DFT results

r²SCAN gives MgPH (C2) a static permittivity of 8.9.
r²SCAN+rVV10 predicts that TaO2(ClO2) (P21) has a static permittivity of 28.0.
r²SCAN gives NaNbSe2 (P63/mmc) a static permittivity of 13.4.
r²SCAN gives TlTiSbO$_6$ (P312) a static permittivity of 22.9.
r²SCAN predicts that NaLaS2 (R-3m) has a static permittivity of 13.9.
r²SCAN+rVV10 gives ThNF (R-3m) a static permittivity of 18.1.
r²SCAN predicts that Be$_2$SiS$_4$ (I$\bar{4}$2m) has a static permittivity of 7.5.
r²SCAN gives Sc2Cr3O12 (R-3) a static permittivity of 10.7.
r²SCAN gives PbCl2-type barium chloride a static permittivity of 9.8. Experiment gives it a static permittivity of 11.4 (298 K, at 60 MHz).
r²SCAN+rVV10 gives RbInTe$_2$ (I4/mcm) a static permittivity of 9.5.
r²SCAN gives KAuS$_2$ (P4/mbm) a static permittivity of 8.9.
r²SCAN+rVV10 gives calcium chlorite (Ca(ClO$_2$)$_2$) (Ccce) a static permittivity of 5.5.
r²SCAN+rVV10 predicts that Ba5Ga2Se8 (Cmce) has a static permittivity of 15.0.
r²SCAN+rVV10 predicts that cesium silver bismuth bromide (Cs$_2$AgBiBr$_6$) (Fm$\bar{3}$m) has a static permittivity of 11.4.
r²SCAN+rVV10 gives RbTaOCl$_4$ (C2) a static permittivity of 7.4.
r²SCAN gives RuAsP (Pmn2$_1$) a static permittivity of 30.2.
r²SCAN+rVV10 gives Tl$_2$Pb$_5$F$_{12}$ (I4/mmm) a static permittivity of 22.2.
r²SCAN+rVV10 gives bismuth telluroiodide (BiTeI) (P3m1) a static permittivity of 25.7.
r²SCAN+rVV10 predicts that As2Te2S (P21/c) has a static permittivity of 15.2.
GGA-PBEsol gives montroydite (mercuric oxide) a static permittivity of 10.7. When HgO (Pnma) is measured, the static permittivity is 9.4 (yellow, 298 K, at 100 kHz).
r²SCAN predicts that CsLi$_2$Cl$_3$ (Imm2) has a static permittivity of 6.0.
r²SCAN+rVV10 predicts that stibnite-type bismuth sulfide has a static permittivity of 65.8. Measurements on it find a static permittivity of 100 (single crystal).
r²SCAN gives Li$_2$CaMgCl$_6$ (C2/c) a static permittivity of 6.5.
GGA-PBEsol gives K$_2$Nb$_2$Si$_3$O$_{12}$ (P2$_1$3) a static permittivity of 17.7.
r²SCAN predicts that Na$_2$LiTaS$_4$ (I$\bar{4}$2m) has a static permittivity of 14.7.
r²SCAN+rVV10 predicts that wurtzite cadmium selenide (P6$_3$mc) has a static permittivity of 9.6. In the lab, it shows a static permittivity of 10.2 (300 K, for longitudinal acoustic mode).
r²SCAN predicts that CsLuS$_2$ (R$\bar{3}$m) has a static permittivity of 11.8.
r²SCAN predicts that rubidium metatitanate (Rb$_2$TiO$_3$) (Cmcm) has a static permittivity of 10.6.
r²SCAN gives scheelite lutetium phosphate a static permittivity of 11.7.
r²SCAN+rVV10 gives As$_4$Te$_3$S$_3$ (Pc) a static permittivity of 13.8.
r²SCAN+rVV10 predicts that HgUO$_4$ (R$\bar{3}$m) has a static permittivity of 27.4.
r²SCAN+rVV10 predicts that rock-salt lead selenide has a static permittivity of 198.0. In the lab, PbSe (Fm-3m) shows a static permittivity of 250 (rock-salt).